Formula; Space group; Method; Calculated energy band gap [eV]; expt.
CsLuGeO4; Pna21; r2SCAN meta-GGA; 4.19; -
H3SI; R3m; HSE06 hybrid DFT; 4.80; -
MgSb2O4; P42/mbc; HSE06 hybrid DFT; 3.34; -
BaMgHF3; Cmc21; DD-r²SCANH with spin-orbit coupling; 8.85; -
CuPt-ordered InGaAs2; R3m; HSE06 hybrid DFT; 0.43; Ga0.5In0.5As (alloy, F-43m): band gap = 0.72 eV (polycrystal, 300 K, direct, n = 5e16 to 2.5e18 cm-3, photoconductivity)
silver tantalum oxide AgTaO3; R-3c; HSE06 hybrid DFT; 3.44; -
Zn(OH)F; Cc; r2SCAN meta-GGA; 3.76; Zn(OH)F (Pna21): optical gap = 3.25 eV (298 K, indirect transition assumed, UV-Vis Tauc plot)
γ′-GaSe; -; r²SCAN+D4; 1.33; GaSe (phase not stated): band gap = 2.0 eV